First-principles data

Gd3S2F4 in I4/mmm, No. 139 by PBEsol+SOC → largest local spin magnetic moment μ_spin 6.566 Bohr magnetons, largest absolute orbital contribution to an atom's magnetic moment 0.574 Bohr magnetons
α-CF4 in C2/c, No. 15, under 2 GPa by PBEsol+D3(BJ) (remark: doubtful) → directionally averaged hole effective mass (harmonic mean) 6.223 m0
Co5AgCu in I4mm, No. 107 by EAM (force field) → compression modulus 146 GPa
ordered Sn0.75Ge0.25Te in P2/c, No. 13 by DFT-PBEsol → E_form -0.23 eV/atom